Simulation summary

With DFT-LDA, we obtain for BiIn₂SbTe₆ (Pm) an average DOS within approximately ±0.2 eV of the Fermi level of 0.114 states/eV per atom.
With HSE, we obtain for TiV₃C₂N₂ (I4/mmm) an average DOS within approximately ±0.2 eV of the Fermi level of 0.472 states/eV per atom.
Calculations on Bi2Se5 (C2/m) with r2SCAN+D3(BJ) yield an average DOS within approximately ±0.2 eV of the Fermi level of 0.068 states/eV per atom.
Calculations on Zn₅GaSn (P4/mmm) with HSE yield an average DOS within approximately ±0.2 eV of the Fermi level of 0.315 states/eV per atom, a C11 of 82.07 GPa, a C12 of 32.14 GPa, a C13 of 57.86 GPa, a C33 of 48.10 GPa and a C44 of -24.21 GPa.
Calculations on BaInN (P4/nmm) with GGA-PBEsol yield an average DOS within approximately ±0.2 eV of the Fermi level of 0.285 states/eV per atom, a Hill shear modulus of 26.09 GPa, a VRH Young's modulus of 67.34 GPa, a C11 of 80.00 GPa, a C12 of 29.54 GPa and a C13 of 34.87 GPa.
Calculations on La₂SnN (R3̄m) with r2SCAN+D3(BJ) yield an average DOS within approximately ±0.2 eV of the Fermi level of 0.367 states/eV per atom and a mean Fermi velocity ⟨vF⟩ of 5.020 10⁵ m/s.
With DFT-LDA, we obtain for Ti3Ru (P4/mmm) an average DOS within approximately ±0.2 eV of the Fermi level of 1.230 states/eV per atom and a mean Fermi velocity ⟨vF⟩ of 2.985 10⁵ m/s.
Calculations on B₃N₂As (P3m1) (at 8 GPa) with TASK yield an average DOS within approximately ±0.2 eV of the Fermi level of 0.069 states/eV per atom.
With HSE, we obtain for ZrMo₂NbN₄ (P4/mmm) (on the lattice of ZrTi2NbN4) an average DOS within approximately ±0.2 eV of the Fermi level of 0.469 states/eV per atom.
Calculations on Cu3Au-type NbIr₃ with WC yield an average DOS within approximately ±0.2 eV of the Fermi level of 0.398 states/eV per atom and a mean Fermi velocity ⟨vF⟩ of 6.016 10⁵ m/s.
Calculations on Au₇Si (Fm3̄m) with WC yield an average DOS within approximately ±0.2 eV of the Fermi level of 0.293 states/eV per atom.
Calculations on AlNb₂W₃ (P4/mmm) with DFT-LDA yield an average DOS within approximately ±0.2 eV of the Fermi level of 0.723 states/eV per atom.
With WC, we obtain for ZrPt₆Al (P4/mmm) an average DOS within approximately ±0.2 eV of the Fermi level of 0.511 states/eV per atom.
With GGA-PBEsol, we obtain for Bi2O2Te (I4/mmm) (+3% uniaxial strain along [001]) an average DOS within approximately ±0.2 eV of the Fermi level of 0.074 states/eV per atom, a strain energy of 4.397 meV per atom and a uniaxial tensile stress (negative in compression) of 2.362 GPa.
With DFT-LDA, we obtain for L12 MnPt₃ an average DOS within approximately ±0.2 eV of the Fermi level of 0.866 states/eV per atom, a mean Fermi velocity ⟨vF⟩ of 3.732 10⁵ m/s, a spin polarization near EF of 36.70 % and a largest atomic spin magnetic moment of 3.636 μ_B. Experiment gives it an ordered moment of 3.6 μB (Cu3Au type, for Mn, 77 K, neutron diffraction and magnetization).
With r2SCAN+rVV10, we obtain for indium bismuthide (P4/nmm) an average DOS within approximately ±0.2 eV of the Fermi level of 0.246 states/eV per atom.
With r2SCAN+SOC, we obtain for Ta₂MoAu (Fm3̄m) an average DOS within approximately ±0.2 eV of the Fermi level of 0.635 states/eV per atom and a mean Fermi velocity ⟨vF⟩ of 4.220 10⁵ m/s.
Calculations on PtAu₅ (Cmmm) (-3.6% biaxial strain in the (100) plane, other dimensions held) with HSE yield an average DOS within approximately ±0.2 eV of the Fermi level of 0.243 states/eV per atom, a strain energy of 53.18 meV per atom and an average in-plane stress (tensile positive) of -15.52 GPa.
Calculations on dinickel silicide (Fm3̄m) (on the lattice of Ir2Si) with SCAN+rVV10 yield an average DOS within approximately ±0.2 eV of the Fermi level of 0.562 states/eV per atom, a mean Fermi velocity ⟨vF⟩ of 5.117 10⁵ m/s, a spin polarization near EF of 25.91 % and a largest atomic spin magnetic moment of 0.185 μ_B.
With vdW-DF3-opt1, we obtain for GaAlNP (P4̄m2) an average DOS within approximately ±0.2 eV of the Fermi level of 0.086 states/eV per atom.
Calculations on AlGeS2 (R-3m) (on the lattice of AlSnS2) with HISS (remark: doubtful: the average over energy may be far from the value at the Fermi level itself, and can even change the other way) yield an average DOS within approximately ±0.2 eV of the Fermi level of 0.160 states/eV per atom.
With PBEsol+SOC, we obtain for Mn3Ga2Al (Cmmm) (+4.5% shear strain between [010] and [001]) an average DOS within approximately ±0.2 eV of the Fermi level of 0.530 states/eV per atom, a largest atomic spin magnetic moment of 2.553 μ_B and a largest orbital moment magnitude on any atom of 0.023 μ_B.
Calculations on Pt (Fm-3m) with SCAN yield an average DOS within approximately ±0.2 eV of the Fermi level of 1.610 states/eV per atom, a mean Fermi velocity ⟨vF⟩ of 4.750 10⁵ m/s, a polarization-averaged intraband plasma energy of 9.318 eV and a product of resistivity and electron mean free path, averaged over directions of 3.463 10⁻¹⁶ Ω m². Measurements on Pt (Fm-3m) find a plasma energy of 6.6 eV (300 K, infrared Drude fit).
Calculations on Ti₂PtPdGa₂ (P6̄m2) (at 16 GPa) with r²SCAN yield an average DOS within approximately ±0.2 eV of the Fermi level of 0.526 states/eV per atom.
Calculations on ordered Sn₀.₅Ge₀.₅ (P6̄m2) (-3% uniaxial strain along [0001]) with GGA-PBEsol yield an average DOS within approximately ±0.2 eV of the Fermi level of 0.060 states/eV per atom, a strain energy of 9.705 meV per atom and a uniaxial tensile stress (negative in compression) of -3.539 GPa.
Calculations on AgCu (Pm-3m) (on the lattice of PdCu) with rSCAN yield an average DOS within approximately ±0.2 eV of the Fermi level of 0.260 states/eV per atom and a mean Fermi velocity ⟨vF⟩ of 13.62 10⁵ m/s.
With r2SCAN+D3(BJ), we obtain for Hf2Au3Li (P4mm) an average DOS within approximately ±0.2 eV of the Fermi level of 0.486 states/eV per atom.
With r²SCAN, we obtain for IrAl₃ (P3̄m1) an average DOS within approximately ±0.2 eV of the Fermi level of 0.386 states/eV per atom, a polarization-averaged intraband plasma energy of 6.388 eV, a free-carrier plasma energy in the ab plane of 6.499 eV, a Drude ħω_p (c-axis component) of 6.162 eV, a product of resistivity and electron mean free path, averaged over directions of 10.07 10⁻¹⁶ Ω m² and a ρλ figure of merit for basal-plane transport of 9.802 10⁻¹⁶ Ω m².
With r2SCAN+D4, we obtain for AuO (P4₂/mmc) an average DOS within approximately ±0.2 eV of the Fermi level of 0.354 states/eV per atom and a mean Fermi velocity ⟨vF⟩ of 4.301 10⁵ m/s.
Calculations on Pt₃Au₂ (P3̄m1) (+3% biaxial strain in the (11-20) plane) with LDA (VWN) yield an average DOS within approximately ±0.2 eV of the Fermi level of 0.959 states/eV per atom.
Calculations on AgNiCu₂ (Pmm2) with r²SCAN yield an average DOS within approximately ±0.2 eV of the Fermi level of 0.443 states/eV per atom, a mean Fermi velocity ⟨vF⟩ of 5.304 10⁵ m/s, a polarization-averaged intraband plasma energy of 5.632 eV and a product of resistivity and electron mean free path, averaged over directions of 10.26 10⁻¹⁶ Ω m².
With LAK, we obtain for WRu₅Al₄ (P4/mmm) an average DOS within approximately ±0.2 eV of the Fermi level of 0.676 states/eV per atom.